Computed values

Calculations on Mn at an interstitial site in gamma-InSe (with the pure elements as reservoirs) with rev-vdW-DF2 with HSE06 band edges (remark: a lower state may be missing; not checked against measurements) yield an energy of defect formation with the Fermi level at the gap centre of 1.16 eV and a most stable charge state with the Fermi level at midgap of 2 e.

With r²SCAN with HSE06 band edges, we obtain for O-site P in ferroelectric LiTaO₃ (in the growth that favours it most, with chemical potentials relative to the elements of -0.2 eV for P and -3.63 eV for O) (remark: an unsure finite-size correction; not checked against measurements) an energy of defect formation with the Fermi level at the gap centre of -0.37 eV.

Calculations on Li at an interstitial site in cristobalite-like GeSe₂ in I4̄2d, #122 (with the pure elements as reservoirs) with HSE06 hybrid DFT (remark: a lower state may be missing; not checked against measurements) yield an energy of defect formation with the Fermi level at the gap centre of -1.70 eV, a most stable charge state with the Fermi level at midgap of 1 e and a formation energy at the VBM for charge state +1 of -2.93 eV.

Calculations on Te-site P in rhombohedral Bi₃SbTe₆ in R3̄m, #166 (an ordered alloy, on the 6c site with 3 Bi neighbours at a mean 3.07 Å, with the pure elements as reservoirs) with HSE06 hybrid DFT (remark: not checked against measurements) yield an energy of defect formation with the Fermi level at the gap centre of 1.04 eV, a most stable charge state with the Fermi level at midgap of -1 e and a formation energy at the VBM for charge state -1 of 1.40 eV.

With rev-vdW-DF2 with HSE06 band edges, we obtain for Te-site Se in monoclinic BiSbTe₃ in P2/m, #10 (an ordered alloy, on the 1e site with 2 Sb + 4 Bi neighbours at a mean 3.23 Å, with the pure elements as reservoirs) (remark: an unsure finite-size correction; not checked against measurements) an energy of defect formation with the Fermi level at the gap centre of -0.24 eV and a most stable charge state with the Fermi level at midgap of 0.00 e.

With rev-vdW-DF2 with HSE06 band edges, we obtain for Zn on a lattice site in c-Si (with the pure elements as reservoirs) (remark: not checked against measurements) an energy of defect formation with the Fermi level at the gap centre of 2.01 eV and a most stable charge state with the Fermi level at midgap of -2 e.

With r²SCAN with HSE06 band edges, we obtain for Pd on Si's site in ZrSiO4 in I41/amd (with the pure elements as reservoirs) (remark: not converged with the cell's size; not checked against measurements) an energy of defect formation with the Fermi level at the gap centre of 10.43 eV and a most stable charge state with the Fermi level at midgap of -1 e.

With rev-vdW-DF2 with HSE06 band edges, we obtain for Ba-site Gd in tetragonal BaTiO₃ (with the pure elements as reservoirs) (remark: the perfect host is probably unstable at 0 K; the guest's 4f shell is frozen; not checked against measurements) an energy of defect formation with the Fermi level at the gap centre of -1.62 eV and a most stable charge state with the Fermi level at midgap of 1 e.

With r²SCAN with HSE06 band edges, we obtain for Al-site B in luzonite Ga₃AlAs₄ (an ordered alloy, with the pure elements as reservoirs) (remark: not checked against measurements) an energy of defect formation with the Fermi level at the gap centre of 2.01 eV and a most stable charge state with the Fermi level at midgap of 0.00 e.

With rev-vdW-DF2 with HSE06 band edges, we obtain for In-site Ir in hexagonal InN (with the pure elements as reservoirs) (remark: an unsure finite-size correction; not checked against measurements) an energy of defect formation with the Fermi level at the gap centre of 1.45 eV and a most stable charge state with the Fermi level at midgap of 2 e.

With HSE06 hybrid DFT, we obtain for Pb-site Ir in tetragonal PbTiO₃ (with the pure elements as reservoirs) (remark: a hybrid suits this metal reservoir poorly; not checked against measurements) an energy of defect formation with the Fermi level at the gap centre of 3.06 eV, a most stable charge state with the Fermi level at midgap of -1 e, a formation energy at the VBM for charge state +3 of 1.32 eV, a formation energy at the VBM for charge state +2 of 1.42 eV, a formation energy at the VBM for charge state +1 of 2.10 eV and a formation energy at the VBM for charge state 0 of 3.19 eV.

With r²SCAN with HSE06 band edges, we obtain for Zn-site Sc in cubic MgZn₃Se₄ in P4̄3m, #215 (an ordered alloy, with the pure elements as reservoirs) (remark: not checked against measurements) an energy of defect formation with the Fermi level at the gap centre of -1.90 eV and a most stable charge state with the Fermi level at midgap of 1 e.

Calculations on Se-site As in rock-salt PbSe in Fm3̄m, #225 (with the pure elements as reservoirs) with r²SCAN+rVV10 with HSE06 band edges (remark: not checked against measurements) yield an energy of defect formation with the Fermi level at the gap centre of 1.33 eV and a most stable charge state with the Fermi level at midgap of -1 e.

Calculations on Be on Al's site in Al8SbAs7 in F-43m (an ordered alloy, on the 16e site with 3 As + 1 Sb neighbours at a mean 2.49 Å, with the pure elements as reservoirs) with HSE06 hybrid DFT (remark: not checked against measurements) yield an energy of defect formation with the Fermi level at the gap centre of 0.85 eV, a most stable charge state with the Fermi level at midgap of -1 e, a formation energy at the VBM for charge state 0 of 1.44 eV and a formation energy at the VBM for charge state -1 of 1.69 eV.

With HSE06 hybrid DFT, we obtain for Al-site Ca in cubic InAl₃P₄ in P4̄3m, #215 (an ordered alloy, with the pure elements as reservoirs) (remark: not checked against measurements) an energy of defect formation with the Fermi level at the gap centre of 0.79 eV, a most stable charge state with the Fermi level at midgap of -1 e and a formation energy at the VBM for charge state -1 of 2.00 eV.

With HSE06 hybrid DFT, we obtain for Mg-site Hf in orthorhombic MgZnO₂ in Pmc2₁, #26 (an ordered alloy, with the pure elements as reservoirs) (remark: a hybrid suits this metal reservoir poorly; not checked against measurements) an energy of defect formation with the Fermi level at the gap centre of -2.79 eV, a most stable charge state with the Fermi level at midgap of 2 e and a formation energy at the VBM for charge state +2 of -6.65 eV.